DFT results

Within HSE06 hybrid DFT, MgZn3TeS3 [Pmn21] is found to have a calculated VBM–CBM gap of 3.35 eV. Within r2SCAN meta-GGA, Zr3Pt2CuIn2Sb [Amm2] is found to have a D$_{calc}$ of 10.23 g/cm³, an energy above the convex hull of competing phases of 157 meV atom⁻¹, an E$_{coh}$ of 5.10 eV per atom and a density of states at the Fermi level of 0.47 per eV per atom. rhombohedral Tl$_{2}$Cr$_{3}$O$_{12}$ [R$\bar{3}$] was studied in r²SCAN+U, where its bulk modulus B equals 21 GPa. Within r2SCAN meta-GGA, monoclinic ScZrCu$_{2}$As$_{3}$ [P2$_{1}$/m] is found to have a volume per atom of 18.1 Å3/atom. orthorhombic HgAlSiO4(OH) [Pnma, #62] was studied in DD-RSH-CAM with spin-orbit coupling, where its calculated VBM–CBM gap equals 5.15 eV. Within r2SCAN meta-GGA, Sc3Ta2TlB8Bi [P3m1] is found to have a volume per atom of 12.7 Å3/atom. orthorhombic TlBa$_{2}$AlS$_{4}$ [Pnma] was studied in r²SCAN+rVV10, where its total magnetic moment per atom equals 0.00 Bohr magnetons per atom. Within r2SCAN meta-GGA, the (0 1 1) surface of orthorhombic Y$_{2}$HfS$_{5}$ [Pnma] is found to have a γ$_{surf}$ of 0.68 J/m2. The (20-1) surface of Pt3AlGeSi [P21/c] was studied in r2SCAN meta-GGA, where its WF equals 4.62 eV. Within r2SCAN meta-GGA, tetragonal Ta$_{2}$NbW$_{6}$Os [P4/mmm] is found to have a shear modulus G of 132 GPa and a Young's modulus of 344 GPa. orthorhombic Mg$_{3}$CuAu$_{9}$Zn$_{7}$ [Pmmm] was studied in r2SCAN meta-GGA, where its shear modulus G equals 26 GPa and its Young's modulus equals 73 GPa. A neutral missing Si atom in monoclinic CaMnSi$_{2}$O$_{6}$ [C2/c] was studied in r²SCAN+U, where its change in total cell magnetization due to one vacancy equals 2 μB.